crystal	case	functional	remark	wavenumber of the stiffest harmonic H mode [1/cm]	net Bader charge of H [e]
single H atom trapped in an O vacancy in low-density amorphous InGaZnO4 (5.24 g cm⁻³)	defect charge +1, H bridging Zn and In at 1.65 and 1.83 Å respectively, H to nearest O 2.75 Å	r²SCAN	a learned potential made the glass; this method's wavenumbers just missed their lab check	1677	-0.39
hydrogen interstitial (H_i) in a-In-Ga-Zn-O with In:Ga:Zn = 2:1:1	defect charge -1, H bridging Zn and In at 1.61 and 2.09 Å respectively, H to nearest O 2.46 Å	r²SCAN	a learned potential made the glass; this method's wavenumbers just missed their lab check	1606	-0.44